First-principles data

| Formula | Case | Method | Remark | Result |
|---|---|---|---|---|
| Si(100)-(2×1), with one H on each dimer atom, carrying the product of Mo(CO)6 → Mo(CO)5* + CO | reaction Mo(CO)5* + H2 → Mo(CO)4(H2)* + CO, 1.18 nm² cell | optB88-vdW//r2SCAN+rVV10 | not checked against measurements; a lower path may exist; the ligand could probably leave far faster unaided | activation barrier from the adsorbed state 1.55 eV; transition-state energy referenced to the reactants at infinite separation 1.45 eV |
| a-SiO2 with 4.1 OH/nm² | etch step (*O)2SiF2 + HF(g) + H2O(g) → (*O)SiF3 + *OH + H2O(g) (HF breaking the Si-O back bond, with H2O as the proton's relay), at a site where one Si atom starts bonded to F at 1.58, F at 1.58, O at 1.59, O at 1.61 Å, 1.45 nm² cell | ωB97M-V//r2SCAN+rVV10 | r2SCAN+rVV10 missed its lab check on barriers; one patch of a glass that a learned potential made; one site of one small amorphous model; the reference surface relaxed to a lower form; the surface is metastable, as it has a lower form | activation energy from the adsorbed state 0.71 eV; energy of the TS referenced to the separated reactants -0.45 eV; reverse reaction barrier with an intermediate as the initial state 0.67 eV |